Crystal	Symmetry	System	Theory	Remark	Result
AgTaO3	P4/mbm	(100) surface, 8.3 Å film	DFT-PBEsol	-	CBM depth below vacuum 4.19 eV
orthorhombic Cd2 S1 Se1(1 0 0) surface	Pmmn, #59	3.9 Å slab	N12-SX	doubtful: this k-mesh is coarse for a metal	ionization energy 5.71 eV
Sc3PTe	P-1	neutral Sc vacancy (site 3 of 3), 30-atom cell, from the pure elements	DFT-r2SCAN	-	formation energy 1.29 eV
Ba4SrAu	P21/m	Ga substituting for Au, 1 in 4	DFT (LDA)	-	net spin magnetisation per cell 0.000 Bohr magnetons; maximum local spin moment 0.000 Bohr magnetons
VRuGa	I4mm	(110) surface, 10.6 Å film	DFT-r2SCAN	-	mean nearest-neighbour distance 2.484 Å; height difference between the highest and lowest nuclei in the film 9.150 Å; separation of the closest pair of atoms 2.389 Å
Sr2IrO3	-	(100) film, about 7 Å thick (on the ordered crystal's own axes), with Rh for the outermost Ir	DFT-PBEsol	-	electronic density of states near the Fermi level (within about 0.2 eV) 0.385 states/eV per atom; spin polarization near E_F 15.80 %; maximum local spin moment 0.057 Bohr magnetons
PtNi3Si4	P21/m	(010) surface, 3.4 Å film	DFT-HSE06	-	electron work function 4.97 eV
trigonal Mo2 Ta3 W4(10-10) surface	P-3m1, #164	7.8 Å slab	SCAN+rVV10	doubtful: it includes the strain energy of another functional's geometry	surface energy per unit area 3.67 J/m^2
trigonal Al6 Co1 Cu2 Rh1	P3m1, #156	-	vdW-DF	-	electronic density of states near the Fermi level (within about 0.2 eV) 0.309 states/eV per atom
tetragonal In1 Pd8	I4/mmm, #139	-	LDA (VWN)	-	electronic density of states near the Fermi level (within about 0.4 eV) 1.157 states/eV per atom
rhombohedral Au3 In3 Sb1(10-11) surface	R-3, #148	13.2 Å slab	r2SCAN+D3(BJ)-ATM	-	electron work function 4.29 eV
Ni4CuRhAl8	Cmmm	-	r2SCAN+rVV10	doubtful: it includes the strain energy of another functional's geometry	E_form -0.16 eV atom⁻¹
CeNiZn	P-62m	(10-10) surface, 11.9 Å film	DFT-PBEsol	-	electronic density of states near the Fermi level (within about 0.2 eV) 2.031 states/eV per atom; spin polarization near E_F 36.68 %; maximum local spin moment 0.729 Bohr magnetons
CoAsTe	P213	-	DFT-PBEsol	-	E_form -0.30 eV atom⁻¹
orthorhombic Ga2 N5 Sc3(0 1 0) surface	Immm, #71	8.9 Å slab	r2SCAN+D3(BJ)	-	CBM depth below vacuum 2.92 eV
tetragonal Ag6 Mg7 Rh2 Sc1	I4mm, #107	-	PET-MAD-S 1.6 (machine-learned potential)	-	B_0 78 GPa